Simulation summary

formula  symmetry  case  theory  result
CaAuSb (calcium gold antimonide)  P6<sub>3</sub>/mmc, No. 194  (0001) surface plane, terminated by half a plane of Ca over AuSb  DFT (r2SCAN)  surface relaxation Δz of the outer Ca atoms (relative to the slab center, outward positive) -0.56 Å
Cr<sub>5</sub>Ge<sub>3</sub> (chromium germanide)  I4/mcm, No. 140  (110) surface plane, terminated by half a plane of Ge over Cr<sub>2</sub>Ge  DFT (r2SCAN)  specific surface energy 1.20 J/m^2
Zn<sub>3</sub>InAlO<sub>6</sub> (zinc indium aluminum oxide)  R3m, No. 160  (11-20) surface plane, terminated by Zn<sub>3</sub>InAlO<sub>6</sub> over Zn<sub>3</sub>InAlO<sub>6</sub>, from the bulk band edges  hybrid DFT (HSE06)  electron affinity (EA) 3.77 eV
ordered In<sub>0.25</sub>Al<sub>0.75</sub>P  P-43m, No. 215  C on the P site, in the growth that favours it most  r²SCAN with HSE06 band edges  E<sub>form</sub> at the VBM (q = 0) 2.67 eV; E<sub>form</sub> at the VBM (q = -1) 2.81 eV